{"formula": "gas-phase reaction Zr(OH)(OMe)3 → Zr(OMe)3 + OH", "xc": "a collision-limit estimate on CCSD(T)//PBE0-D3(BJ)", "remark": "not checked against measurements", "upper limit of log10 k∞ (k∞ in s⁻¹) at 200 °C": -39.4, "upper limit of log10 k∞ (k∞ in s⁻¹) at 300 °C": -29.4, "upper limit of log10 k∞ (k∞ in s⁻¹) at 400 °C": -22.3}
{"formula": "the gas-phase reaction Sr(iPr-fmd)2 → Sr(iPr-fmd) + iPr-fmd", "case": "iPr-fmd: N,N'-diisopropylformamidinato", "xc": "a collision-limit estimate on PBE0-D3(BJ)", "remark": "not checked against measurements", "upper limit of log10 k∞ (k∞ in s⁻¹) at 200 °C": -24.1, "upper limit of log10 k∞ (k∞ in s⁻¹) at 300 °C": -16.2, "upper limit of log10 k∞ (k∞ in s⁻¹) at 400 °C": -10.7}
{"formula": "gas-phase reaction [Hf(SiH3)4]2 → 2 Hf(SiH3)4", "xc": "a collision-limit estimate on CCSD(T)//PBE0-D3(BJ)", "remark": "not checked against measurements", "upper limit of log10 k∞ (k∞ in s⁻¹) at 200 °C": -24.3, "upper limit of log10 k∞ (k∞ in s⁻¹) at 300 °C": -15.7, "upper limit of log10 k∞ (k∞ in s⁻¹) at 400 °C": -9.6}
{"formula": "gas-phase reaction [AlHMe2]2 → 2 AlHMe2", "xc": "a collision-limit estimate on r2SCAN-D4//PBE0-D3(BJ)", "remark": "not checked against measurements", "upper limit of log10 k∞ (k∞ in s⁻¹) at 200 °C": 2.3, "upper limit of log10 k∞ (k∞ in s⁻¹) at 300 °C": 5.3, "upper limit of log10 k∞ (k∞ in s⁻¹) at 400 °C": 7.3}
{"formula": "the gas-phase reaction TiCl3(hmds) → TiCl3 + hmds", "case": "hmds: bis(trimethylsilyl)amido", "xc": "a collision-limit estimate on CCSD(T)//PBE0-D3(BJ)", "remark": "not checked against measurements", "upper limit of log10 k∞ (k∞ in s⁻¹) at 200 °C": -21.6, "upper limit of log10 k∞ (k∞ in s⁻¹) at 300 °C": -14.2, "upper limit of log10 k∞ (k∞ in s⁻¹) at 400 °C": -9.0}
{"formula": "gas-phase reaction NbF4(NEt2) → NbF4 + NEt2", "xc": "a collision-limit estimate on ωB97M(2)//PBE0-D3(BJ)", "remark": "not checked against measurements", "upper limit of log10 k∞ (k∞ in s⁻¹) at 200 °C": -14.3, "upper limit of log10 k∞ (k∞ in s⁻¹) at 300 °C": -8.3, "upper limit of log10 k∞ (k∞ in s⁻¹) at 400 °C": -4.1}
{"formula": "the gas-phase reaction SnCl2(NH2)2 → SnCl2(NH2) + NH2", "xc": "a collision-limit estimate on CCSD(T)//PBE0-D3(BJ)", "remark": "not checked against measurements", "upper limit of log10 k∞ (k∞ in s⁻¹) at 200 °C": -15.1, "upper limit of log10 k∞ (k∞ in s⁻¹) at 300 °C": -9.3, "upper limit of log10 k∞ (k∞ in s⁻¹) at 400 °C": -5.2}
{"formula": "gas-phase reaction ZrBr(NMe2)3 → ZrBr(NMe2)2 + NMe2", "xc": "a collision-limit estimate on ωB97M(2)//PBE0-D3(BJ)", "remark": "not checked against measurements", "upper limit of log10 k∞ (k∞ in s⁻¹) at 200 °C": -22.2, "upper limit of log10 k∞ (k∞ in s⁻¹) at 300 °C": -14.8, "upper limit of log10 k∞ (k∞ in s⁻¹) at 400 °C": -9.6}